compound; space group; case; method; remark; average Rb-site bond length (12 nearest neighbors) [Å]
rubidium copper fluoride (RbCuF6); R-3, No. 148; lattice fixed to that of CsCuF6; HSE06; doubtful: two programs disagree under PBEsol; 3.228
Rb2GeBr3Cl2I; Cm, No. 8; -; PBEsol; -; 3.712